Computed values

Task: estimate the r2SCAN+D4 result for CuNb2Te4 (space group P-3m1).
Answer: density ρ 7.46 g/cm³ and N(E$_F$) 0.593 per eV per atom

Q: What does r2SCAN+rVV10 give for kesterite-type ZnCu$_2$GeTe$_4$?
A: The formation energy is -0.21 eV atom⁻¹.

Q: What does r²SCAN give for Be$_2$Co$_2$Si (space group I4/mmm, No. 139)?
A: The density ρ is 5.99 g/cm³, the energy above the convex hull of competing phases is 39 meV atom⁻¹, the cohesive energy of the solid is 4.70 eV atom⁻¹ and the N(E$_F$) is 0.33 per eV per atom.

Q: What does PBE give for CaAu (space group Pnma)?
A: The magnetization M is 0.00 Bohr magnetons per atom.

Task: estimate the PBE result for PbSe (space group P6$_3$/m, No. 176).
Answer: density ρ 6.47 g/cm³, energy above the convex hull of competing phases 77 meV atom⁻¹ and cohesive energy of the solid 3.27 eV atom⁻¹
Experimentally, PbSe (Fm-3m) has a cohesive energy of 523 kJ/mol (heats of formation). Experimentally, PbSe (clausthalite, cubic, Fm-3m) has a density of 8.1 g/cm³ (single crystal).

Task: estimate the r2SCAN+U result for IrNiLu$_2$O$_6$ (space group P2$_1$/c, No. 14).
Answer: magnetization M 0.10 Bohr magnetons per atom

Q: What does r2SCAN+rVV10 give for K2Tl2Al3F13 (space group P21/c)?
A: The density ρ is 4.78 g/cm³, the energy above the convex hull of competing phases is 26 meV atom⁻¹ and the cohesive energy of the solid is 4.85 eV atom⁻¹.

Q: What does optB86b-vdW give for Si$_2$H$_3$ClF$_4$ (space group R3m, No. 160)?
A: The theoretical minimum direct energy gap is 5.40 eV.